Simulation summary

compound, space group, system, method, remark, result
short-circuited Mo(110)/Hf0.5Zr0.5O2(001)/Mo(110) capacitor with a polar Pca2_1 film, -, "8 cation planes thick, ordered alloy, bcc Mo strained to fit the film, abrupt single-domain model, polarization counted from cubic fluorite, with 1/2 O removed and 1/2 F added for each outermost cation at its top interface, polarized toward the top interface", r2SCAN+rVV10, not checked against measurements, out-of-plane zero-field polarization of the structure in the film's middle (counted from cubic fluorite) 55.0 μC/cm²; electric displacement field in the film's middle 54.6 μC/cm²; out-of-plane strain in the film's middle (relative to the bulk at the same in-plane lattice) -0.1 %; mean out-of-plane polar cation-anion offset in the bulk 0.29 Å
the gas-phase dissociative electron attachment e⁻ + HfCl(NMe2)3 → HfCl(NMe2)2 + NMe2⁻, -, -, ωB97M-V//ωB97X-D3(BJ), not checked against measurements, thermochemical threshold energy at 0 K 3.76 eV
the aqueous oxidation of the Si-Si bond of SiH2(SiH3)-SiH3 (a cluster model of silicon) by HOCl, -, "3 further explicit waters, etchant at 1 mol/L, one-step oxidation", PBE0-D3(BJ)/SMD//B3LYP-D4, this method missed its lab check, "Gibbs energy barrier at 25 °C (largest rise from the reactants or any minimum reached first) 96.9 kJ/mol; log10 of the Eyring rate per bond in s⁻¹ (25 °C, 1 mol/L of etchant) -4.2"
hydroxylated m-HfO2(-111) (2.3 terminal OH and 2.3 μ-OH per nm²), -, "band of the bend of OH bonded to two Hf (the highest in wavenumber of 4 such; one mode per cell) at the reacting site after the step O-H* + SiMe3(NMe2) → O-SiMe3* + HNMe2, cell area 1.3 nm²", DFT (PBEsol), such values missed their lab check in r2SCAN+rVV10; the product may have lower forms, harmonic wavenumber 1108 cm-1
gas-phase reaction InMe2(OAc) → InMe2 + OAc, -, -, a collision-limit estimate on r2SCAN-D4//PBE0-D3(BJ), not checked against measurements, log10 of an upper bound on the high-pressure rate constant in s⁻¹ (200 °C) -26.2; log10 of an upper bound on the high-pressure rate constant in s⁻¹ (300 °C) -18.2; log10 of an upper bound on the high-pressure rate constant in s⁻¹ (400 °C) -12.7
InP (indium phosphide), -, substitutional Pt impurity at the In site, hybrid DFT (HSE06), -, "distance from the Pt atom to its nearest neighbour, P (charge -2) 2.34 Å; displacement of the Pt atom from the lattice site (charge -2) 0.03 Å"
CaNi2P2, I4/mmm, r2SCAN structure, r2SCAN + Boltzmann transport with a constant mean free path, "this method missed its lab check; the bands' parts of the mean Hall coefficient nearly cancel, so unequal scattering could change even its sign", ordinary weak-field Hall coefficient at 295 K (negative if electron-like) (field along a) -0.407 ×10⁻¹⁰ m³/C; ordinary weak-field Hall coefficient at 295 K (negative if electron-like) (field along c) 0.020 ×10⁻¹⁰ m³/C; ordinary weak-field Hall coefficient at 295 K (negative if electron-like) (averaged over directions) -0.265 ×10⁻¹⁰ m³/C
adlayer of iPr-amd on Si-terminated NiSi2(111), -, "1.54 nm² cell, iPr-amd: N,N'-diisopropylacetamidinate", rev-vdW-DF2, -, work function (2.6 per nm²) 4.53 eV; mean Bader charge per adsorbate (2.6 per nm²) -0.76 e
MoOI4* on tetragonal MoSi2(110) (Mo/Si termination), -, -, rev-vdW-DF2, -, longest Mo-I bond length within the adsorbate 3.03 Å; Mo-O bond length within the adsorbate 2.17 Å
bare Ru(0001), -, "surface Ru atom (bonded to 9 Ru, and to Ta of the adsorbate; level with the adsorbate-free surface's top heavy atom) beside the adsorbed product of the step TaCl5 → TaCl4* + Cl*, coverage 0.99 per nm²", r2SCAN on r2SCAN+rVV10 geometries, the product may have lower forms, "Bader charge of Ru (ground state) -0.33 e; Bader charge of Ru (with the core hole, counting its charge) -0.59 e"
clean (0001) surface of ruthenium in comparison with amorphous HfO2 bearing 6.7 OH per square nanometer, -, "initial uptake of HfCl4 after the inhibitor trimethylamine (100 Pa; a layer with a one-molecule gap in each cell wherever it stays), precursor gas at 10 Pa", transition-state theory on optB88-vdW//r2SCAN+rVV10 (no better than guessing on published processes), "r2SCAN+rVV10 missed its lab check on sticking probabilities; first steps on ideal surfaces, not a film's selectivity; one patch of a glass that a learned potential made; the limits are for a further step that takes 1 s or no time; this approach missed its lab check on selectivity; uptake on HfO2 may be too high; uptake on Ru(0001) may be too high", lower limit of log10 of the uptake rate on Ru(0001) over that on HfO2 (350 °C) -3.0; upper limit of log10 of the uptake rate on Ru(0001) over that on HfO2 (350 °C) 0.0
free-standing 2H-MoTe2 monolayer with one Mo atom replaced by vanadium and one H atom adsorbed beside it, -, -, rev-vdW-DF2, the same atoms are lower as another defect; its spin or shape changed in this method; such values missed their lab check, transition level above valence band (0/-1) 1.30 eV; transition level below conduction band (0/-1) -0.19 eV; transition level relative to the vacuum level (0/-1) -3.78 eV; transition level above valence band (-1/-2) 2.10 eV; transition level below conduction band (-1/-2) -0.99 eV; transition level relative to the vacuum level (-1/-2) -2.98 eV
OH-terminated amorphous SiO2 (4.1 OH nm⁻²), -, "TiCl4 adsorbed on a full inhibitor layer of bis(dimethylamino)dimethylsilane (bound by SiMe2(NMe2)2 + H* → SiC4H12N* + C2H7N; 2.1 per nm²), cell footprint 1.45 nm², gas pressure set to 10 Pa", transition-state theory on optB88-vdW//r2SCAN+rVV10, not checked against measurements; one patch of a glass that a learned potential made; the slab has a lower form; with estimated vibrations, "log10 of the equilibrium fractional coverage by the intact molecule, ignoring reactions (250 °C) -7.3"
Ti(NH3)Cl2*-to-Ti(HCl)(NH2)Cl* step over the N/Ti-terminated TiN(100) facet, -, -, RPBE//rev-vdW-DF2, this method puts whole depositions too far uphill, reaction energy (each species adsorbed separately) 1.51 eV
MgO (magnesium oxide), -, "magnesium–oxygen divacancy (V_Mg–V_O), -1 charge state, total spin 1/2, approximate point group C_4v", hybrid DFT (HSE06), -, net spin on all the Mg atoms 0.76 electrons; net spin on all the O atoms 0.24 electrons
amorphous In-Zn oxide (In:Zn = 1:2), -, "In atom (bonded to 4 O and 1 H; to 5 O without the defect; 1.95 Å from the defect) at an O vacancy holding one H (charge +1; as H on metal; the missing O was bonded to 2 In and 2 Zn; nearest metals Zn at 1.9 Å, In at 2.1 Å, In at 2.3 Å, Zn at 2.9 Å and Zn at 3.5 Å)", DFT (r2SCAN), "such values missed their lab check, which had only other elements; a learned potential made the glass", quadrupole coupling C_Q of ¹¹⁵In 266 MHz; field-gradient asymmetry η 0.40
amorphous In-Ga-Zn oxide (In:Ga:Zn = 1:1:4), -, "O atom (bonded to 1 Ga and 3 Zn; 3.99 Å from the defect) at an O vacancy (charge 0; the missing O was bonded to 4 Zn; nearest metals Zn at 1.7 Å, Zn at 1.8 Å, Zn at 2.0 Å, Zn at 2.1 Å and Zn at 2.8 Å)", LAK on r2SCAN geometries, such values missed their lab check; a learned potential made the glass, quadrupole coupling C_Q of ¹⁷O -1.24 MHz
cubic diamond (carbon), -, "Gd substitutional, q = -1", DFT (PBEsol), "from a small supercell, whose images affect the defect strongly", distance from Gd to C (the 4 nearest C) 1.99 Å; stretching force constant between Gd and C (the 4 nearest C) 30.1 eV/Å²
Mg substituting for Al at the Σ5 (310)[001] symmetric tilt grain boundary in RuAl with the CsCl structure, -, "most compressed Al substitutional site, solute coverage 1/0.84 nm⁻²", DFT (r2SCAN), not checked against measurements, segregation energy from a substitutional site in bulk RuAl (negative if bound) -0.03 eV
"Mo(CH2CHCH2)4/O3 process for Mo, Mo(CH2CHCH2)4(g) + 8 O3(g) → Mo(s) + 12 CO2(g) + 10 H2(g)", -, -, CCSD(T) with measured sublimation enthalpies, -, reaction enthalpy at 298 K -64.31 eV
wet-etch step in which aqueous OH⁻ breaks the Si-H bond of the silicon model cluster SiH(SiH3)2-H, -, "associative pathway, 3 additional explicit waters, etchant concentration 1 mol/L", ωB97M-V/SMD//B3LYP-D4, "this method missed its lab check; in ωB97M-V/SMD it lies below a neighboring minimum, so is no barrier from that side", "Gibbs energy of the third transition state relative to the separated reactants (H transfer, 25 °C) 56.2 kJ/mol"
"layered hexagonal phase of Al0.67Sc0.33N with a lanthanum cation fraction of 4.17%, constrained to stay flat", -, "σ = 0, single SQS configuration, Al30Sc16La2N48", DFT (LDA), not checked against measurements, lattice constant a 3.444 Å; lattice constant c 4.316 Å
van der Waals stack of 4 WS2 monolayers arranged as AbA/BcB/AbA/BcB, -, "site letters run upward, anions uppercase, doped between two symmetric gate electrodes, Fermi statistics at 300 K, nuclei fixed, step = V_above − V_below with each vacuum potential extrapolated to mid-height between the outermost atoms", rev-vdW-DF2 with spin-orbit coupling, the same calculation in r2SCAN+rVV10 missed its lab check, electrostatic potential step with 3×10¹³ electrons per cm² -28.7 mV
reaction NbCp(CO)4(g) + 2/3 Si3H8(g) → NbSi2(s) + 5/3 CH3CCH(g) + 4 CO(g) + 11/6 H2(g), -, -, ωB97M(2) with measured sublimation enthalpies and rev-vdW-DF2's formation energy of the solid, the same calculation in ωB97M-V missed its lab check, reaction enthalpy at 298 K 2.17 eV